First-principles data

We ran N12 on Hf3Mo2C3N2 [I4/mmm] and found that its computed band-gap energy is 0.00 eV.
We ran PBEsol on rhombohedral Al4C3 [R-3m] (+1.2% shear strain between [1-100] and [11-20]) and found that its hole conductivity effective mass (directional harmonic mean) is 0.744 m₀, its strain energy is 0.540 meV atom⁻¹ and its shear stress τ is 1.261 GPa.
When TiPt4SSe9 [P3m1, trigonal] is calculated with r2SCAN+rVV10, the lowest zone-center optical phonon frequency (negative if imaginary) is 15.85 1/cm.
When SnMnSb2O8 [Cmmm, orthorhombic] is calculated with HSE06 (remark: not the ground state), the ΔE_f is -1.57 eV/atom.
We ran HSEsol on CoOs4Hf5 [P4/mmm, tetragonal] (-1.5% biaxial strain parallel to (001)) and found that its computed band-gap energy is 0.00 eV.
We ran PBEsol on Ti5C4O [R-3m, rhombohedral] and found that its C33 is 454.8 GPa, its C44 is 167.7 GPa, its Poisson's ratio ν_H in the Hill approximation is 0.221, its longitudinal acoustic velocity (polycrystalline average) is 9.730 km/s, its isotropic aggregate V_S is 5.821 km/s and its elastic Debye temperature θ_D is 894.0 K.
When AlGa4Ir [I4/mcm, tetragonal] (-3.6% equibiaxial strain in (001), other strain components zero) is calculated with HSE06, the computed band-gap energy is 0.00 eV.
Measurements on PbS (phase not stated) find a band gap of 0.4 eV (298 K, depends on assumed effective masses, p-n junction measurements). When PbS [Cmcm, orthorhombic] is calculated with DD-RSH-CAM, the computed band-gap energy is 1.47 eV.